{"formula": "amorphous In-Ga-Zn oxide (In:Ga:Zn = 1:3:2)", "case": "In atom (bonded to 4 O; to 5 O without the defect; 2.30 Å from the defect) at an O vacancy (charge +2; the missing O was bonded to 2 In, 1 Ga and 1 Zn; nearest metals Zn at 2.2 Å, In at 2.3 Å, In at 2.3 Å, Ga at 2.9 Å and Ga at 3.2 Å)", "xc": "r²SCAN", "remark": "not checked against measurements; a learned potential made the glass; without the cell's charged background, about 0.2 eV higher per unit of positive charge; with the core hole its sign may differ", "In 1s XPS binding energy shift (initial-state approximation) referenced to the mean of all In sites in the defect-free film [eV]": 0.16, "initial-state ΔBE(In 1s) vs. the same atom without the defect [eV]": 0.41}